DFT results

With DFT (r2SCAN), we obtain for Rh3IrZn4 (space group P4/mmm, #123) a plasma frequency of 7.03 eV, a rms Fermi velocity of 7.10 ×10⁵ m/s, a resistivity times mean free path of 7.63 ×10⁻¹⁶ Ω m², a lowest plasma frequency of 6.31 eV, a highest plasma frequency of 7.36 eV and a resistivity times mean free path along best axis of 6.79 ×10⁻¹⁶ Ω m². Calculations on Fe15ZnAl4 (space group P4/mmm, #123) with DFT (r2SCAN) yield a plasma frequency of 3.70 eV, a rms Fermi velocity of 3.87 ×10⁵ m/s, a resistivity times mean free path of 16.1 ×10⁻¹⁶ Ω m², a lowest plasma frequency of 3.31 eV, a highest plasma frequency of 3.88 eV and a resistivity times mean free path along best axis of 14.3 ×10⁻¹⁶ Ω m². Calculations on YAlSn2 (space group P4/mmm) with DFT (r2SCAN) yield a plasma frequency of 6.97 eV, a rms Fermi velocity of 10.5 ×10⁵ m/s, a resistivity times mean free path of 11.1 ×10⁻¹⁶ Ω m², a lowest plasma frequency of 6.95 eV, a highest plasma frequency of 6.97 eV and a resistivity times mean free path along best axis of 11.1 ×10⁻¹⁶ Ω m². With DFT (r2SCAN), we obtain for LiY3Tl4 (space group R-3m, #166) a plasma frequency of 3.90 eV, a rms Fermi velocity of 6.02 ×10⁵ m/s, a resistivity times mean free path of 20.4 ×10⁻¹⁶ Ω m², a lowest plasma frequency of 3.86 eV, a highest plasma frequency of 3.98 eV and a resistivity times mean free path along best axis of 19.6 ×10⁻¹⁶ Ω m². Calculations on Ti2FeSb (space group P21/m) with DFT (r2SCAN) yield a plasma frequency of 2.08 eV, a rms Fermi velocity of 2.33 ×10⁵ m/s, a resistivity times mean free path of 28.7 ×10⁻¹⁶ Ω m², a lowest plasma frequency of 1.81 eV, a highest plasma frequency of 2.29 eV and a resistivity times mean free path along best axis of 25.8 ×10⁻¹⁶ Ω m². Calculations on BaLaMg2Rh (space group P4/mmm, #123) with DFT (r2SCAN) yield a plasma frequency of 3.82 eV, a rms Fermi velocity of 5.28 ×10⁵ m/s, a resistivity times mean free path of 18.1 ×10⁻¹⁶ Ω m², a lowest plasma frequency of 3.65 eV, a highest plasma frequency of 4.13 eV and a resistivity times mean free path along best axis of 15.4 ×10⁻¹⁶ Ω m². With DFT (r2SCAN), we obtain for Y2NbIr3 (space group P63/mmc, #194) a plasma frequency of 3.50 eV, a rms Fermi velocity of 3.68 ×10⁵ m/s, a resistivity times mean free path of 15.8 ×10⁻¹⁶ Ω m², a lowest plasma frequency of 3.39 eV, a highest plasma frequency of 3.71 eV and a resistivity times mean free path along best axis of 14.8 ×10⁻¹⁶ Ω m². Calculations on Y2SnSe (space group R-3m, #166) with r2SCAN+rVV10 yield a plasma frequency of 2.71 eV, a rms Fermi velocity of 5.64 ×10⁵ m/s, a resistivity times mean free path of 39.1 ×10⁻¹⁶ Ω m², a lowest plasma frequency of 2.30 eV, a highest plasma frequency of 2.90 eV and a resistivity times mean free path along best axis of 34.4 ×10⁻¹⁶ Ω m². With DFT (r2SCAN), we obtain for CrFe2 (space group I4/mmm) a plasma frequency of 4.01 eV, a rms Fermi velocity of 3.02 ×10⁵ m/s, a resistivity times mean free path of 10.4 ×10⁻¹⁶ Ω m², a lowest plasma frequency of 3.59 eV, a highest plasma frequency of 4.21 eV and a resistivity times mean free path along best axis of 9.15 ×10⁻¹⁶ Ω m². Calculations on LaZn2Sb2 (space group Cmcm, #63) with DFT (r2SCAN) yield a plasma frequency of 4.34 eV, a rms Fermi velocity of 6.81 ×10⁵ m/s, a resistivity times mean free path of 21.2 ×10⁻¹⁶ Ω m², a lowest plasma frequency of 1.13 eV, a highest plasma frequency of 5.29 eV and a resistivity times mean free path along best axis of 14.4 ×10⁻¹⁶ Ω m². Calculations on Mg2In7 (space group P-31m, #162) with DFT (r2SCAN) yield a plasma frequency of 7.57 eV, a rms Fermi velocity of 12.0 ×10⁵ m/s, a resistivity times mean free path of 10.8 ×10⁻¹⁶ Ω m², a lowest plasma frequency of 6.88 eV, a highest plasma frequency of 7.90 eV and a resistivity times mean free path along best axis of 10.2 ×10⁻¹⁶ Ω m². Calculations on RbZn3(CO3)4 (space group R32, #155) with DFT (r2SCAN) yield a plasma frequency of 1.17 eV, a rms Fermi velocity of 1.40 ×10⁵ m/s, a resistivity times mean free path of 51.7 ×10⁻¹⁶ Ω m², a lowest plasma frequency of 0.77 eV, a highest plasma frequency of 1.33 eV and a resistivity times mean free path along best axis of 41.7 ×10⁻¹⁶ Ω m².